First-principles data

[WC] CaAg2S2 (P-3m1): theoretical Eg (direct) = 0.690 eV
[DFT-HSE06] Al4N3P (Cm): theoretical Eg (direct) = 0.870 eV, hole conductivity effective mass (directional harmonic mean) = 0.352 m0
[HISS] TlSbF4 (C2): theoretical Eg (direct) = 5.891 eV
[r2SCAN+rVV10] CaGe4O9 (C2): theoretical Eg (direct) = 4.028 eV